DFT results

CHCCHO/Cu(111); rev-vdW-DF2; vibrational zero-point energy change accompanying adsorption 0.04 eV; net Bader charge of the adsorbate -0.81 e; change in work function due to adsorption of one adsorbate per 0.9 nm² -0.50 eV; top harmonic vibrational frequency of the adsorbed species 2976 cm⁻¹
low-density amorphous InGaZnO$_{4}$ (4.75 g/cm³), O atom (bonded to 1 In and 2 Ga; 3.06 Å from the defect) at interstitial H (charge -1; as H on metal; nearest metals Ga at 1.6 Å, In at 2.3 Å, Zn at 2.7 Å, Ga at 3.0 Å and Ga at 3.0 Å); r2SCAN meta-GGA (remark: such values missed their lab check; a learned potential made the glass; usually not the lowest form at this charge; includes a lasting rearrangement of the glass); C_Q(¹⁷O) 5.84 MHz; quadrupole asymmetry parameter η 0.36
amorphous multicomponent oxide with In, Ga and Zn cations in a mole ratio of 1:3:6, O vacancy holding one H (charge 0; as H on metal; the missing O was bonded to 1 Ga and 2 Zn; nearest metals Ga at 1.7 Å, Zn at 1.8 Å, Zn at 2.2 Å, Zn at 2.6 Å and Ga at 3.2 Å); r2SCAN meta-GGA (remark: not checked against measurements; a learned potential made the glass; this form is never the stable one in HSE06); root-mean-square width of the entire electron spin resonance spectrum arising from indium, gallium and hydrogen hyperfine interactions 92.2 mT; residual In, Ga and H hyperfine-induced ESR width without the dominant nucleus (SD of the full spectrum about its centre) 12.2 mT; unpaired-spin participation ratio relative to the cell size (about 150 atoms) 0.043
cubic AlPd (P2$_{1}$3); RPBE + Boltzmann transport (remark: the same calculation in r2SCAN missed its lab check); electron mean free path at 295 K, ρλ/ρ$_{ph}$ 12.9 nm; current-weighted electron mean free path at 295 K 14.5 nm
gaseous AlMe2(O2CH); PBE0-D3(BJ); Al-L bond length (L bound through C) 1.944 Å; Al-L bond length (L bound through O) 1.936 Å; IAO net atomic charge on the central aluminum atom 1.27 e; net atomic charge of the central aluminum atom by Bader partitioning 2.39 e
H-covered GaP(001)-2×2, reaction GaCH3(g) + H* → GaH(CH3)* (insertion in a surface bond) at a surface P atom, one H on each dimer, 1.18 nm² cell; RPBE//r2SCAN+rVV10 (remark: not checked against measurements); ΔE‡ (from the adsorbed state) 0.46 eV; transition-state energy relative to the separated reactants 0.37 eV; barrier for the reverse reaction 1.25 eV
AlN, vacancy-oxygen pair (Vac$_\text{Al}$–O$_\text{N}$), charge 0, spin 1, about Cs symmetry, nucleus: Al with 4 N at 1.88 to 1.89 Å, 1.88 Å from the atom with the most spin, mean of 2 alike; DD-PBE0 on HSE06 geometries; ²⁷Al nuclear quadrupole coupling constant (NQCC) 3.13 MHz; local spin population from Voronoi analysis 0.004 electrons
gaseous GeF2I2, name: difluorodiiodogermane; CCSD(T)//ωB97X-D3(BJ); IE_v 10.22 eV
the reaction CH2NH* → CH2N* + H* on Si-terminated TaSi2(10-12); r2SCAN+rVV10//rev-vdW-DF2 (remark: not checked against measurements; the surface itself rearranges); Δ$_{r}$E for separately adsorbed species -0.20 eV
an isolated pair of neutral Zn and Ru atoms, lowest electronic state found, relative to the separate atoms; scalar-relativistic ωB97M-V (remark: not checked against measurements); interatomic potential at 2.2 Å -0.236 eV; interatomic potential at 2.4 Å -0.398 eV
Ir(111)-(2×2) with 0.25 ML of O in fcc sites, I atom (bonded to 3 Ir of the surface) of reacted SiH2I2 (split into HISi (on Ir and O), OH (with O from the slab, with no bond to the surface) and I (on Ir)), coverage 0.98 per nm²; RPBE ΔSCF on r2SCAN+rVV10 geometries (remark: its lab check passed, but had no case like this; other products may be lower); I 3d5/2 core-level binding energy (CLBE, Fermi-level reference, aligned to one measured peak) 619.47 eV
vacancy-compensated Sb-doped Pca2₁ Hf$_{0.5}$Zr$_{0.5}$O$_{2}$, Sb on 12.5% of cation sites and vacancies on 3.12% of O sites, stress-free, one quasi-random Hf14Zr14Sb4O62 cell, single domain, axis 1 the long one and 3 along the polarization as counted from fluorite; DFT-LDA (remark: not checked against measurements); elastic tensor component C$_{11}$ 325 GPa; elastic tensor component C$_{22}$ 334 GPa; elastic tensor component C$_{33}$ 337 GPa; elastic tensor component C$_{23}$ 122 GPa; elastic tensor component C$_{13}$ 112 GPa; elastic tensor component C$_{12}$ 137 GPa
Si nitride Si-N bond cleavage by H$_{2}$PO$_{4}$⁻ (Si(NH$_{2}$)$_{2}$F-NHSiH$_{3}$ cluster, aqueous phase), 3 further explicit waters, etchant at 1 mol/L, associative path; ωB97M-V/SMD//B3LYP-D4 (remark: this method missed its lab check; probably overstates the barrier, as another protonated group would leave first; rough, as its top isn't a saddle; ωB97M-V's Si-N barriers are far below those from measured etch rates); effective activation Gibbs energy at 25 °C (maximum rise above the lowest preceding minimum, reactants included) 49.3 kJ/mol; lg(k/s⁻¹) per bond from Eyring theory at 25 °C and c(etchant) = 1 mol/L 4.2
homogeneous gas reaction in which MoO$_{2}$Br$_{2}$ and SiCl$_{4}$ swap ligands to yield MoO$_{2}$BrCl and SiBrCl$_{3}$; PBE0-D3(BJ)//ωB97X-D3(BJ) (remark: not checked against measurements); ΔH$_{r}$(T = 298 K) 11.1 kJ/mol
hafnon (HfO$_{4}$Si), substitutional aluminum on the silicon site, charge +1, spin 1, about C2 symmetry, nucleus: O with 1 Si at 1.63 Å and 2 Hf at 2.11 to 2.32 Å, 2.75 Å from the atom with the most spin, mean of 2 alike; r2SCAN on HSE06 geometries (remark: a lower, rearranged state exists); electric quadrupole interaction constant eQV_zz/h of O-17 2.76 MHz; local spin population from Voronoi analysis 0.047 electrons
Br/Al(110) with 13.3 Br atoms nm⁻² adsorbed on the originally clean surface, 0.90 nm² cell; r2SCAN+rVV10 (remark: a rebuilt layer, which a real surface needn't reach; from a provisional projection); bond-averaged Br-Al ICOHP for added Br atoms with Al coordination number 1 -6.65 eV; average covalent bond order ICOBI between Br and Al for newly added Br bonded to 1 Al 0.95